[RPBE] Pt diffusion along the (11-21)[1-100] symmetric tilt grain boundary in hcp Ru (remark: the same calculation in r2SCAN missed its lab check): E_segr vs the solute in its ground-state site in bulk Ru (<0 = bound) = -0.14 eV
[PBEsol] Mo diffusion along the coincidence interface of Ru(0001) with β-Si3N4(0001), 25:3 lattice match, 30° rotation, strains of 2.6% and 2.6% in Si3N4 (remark: the same calculation in r2SCAN missed its lab check; an idealized interface): E_segr vs the solute in its ground-state site in bulk Ru (<0 = bound) = -0.50 eV